First-principles data

HgInAsSe (space group R3m), Na on Hg's site
functional: a hydrogen-like model (on r2SCAN+rVV10's band mass)
remark: a hydrogen-like estimate
HSE06 defect acceptor level above the VBM: 0.02 eV
HSE06-calculated depth ΔE of the deepest defect level from the closer of E_c and E_v: 0.02 eV